Simulation summary

| formula | system | method | remark | stable charge state q for EF = EV (Si) [e] | charge state of lowest formation energy at the Si conduction band minimum [e] |
|---|---|---|---|---|---|
| interstitial O near the SiO2/Si(111) interface | 6.2 Å from interface 1 in a-SiO2, bonded to 2 Si for q = 0 and to 2 Si for q = -2 | hybrid DFT (HSE06) | one site in one model; shallow levels aren't counted; includes a wider rearrangement of the stack; the defect moves or rebonds away from this site; its depth differs with its charge | 0.00 | -2 |
| interstitial Cl near the interface of Si4O5N2 on Si(001) | 0.1 Å into the Si from interface 2, bonded to 1 Si at charge +1, bonded to 1 Si at charge -1 | DFT (r2SCAN) | one site in one model; shallow levels aren't counted; includes a wider rearrangement of the stack; the defect moves or rebonds away from this site | 1 | -1 |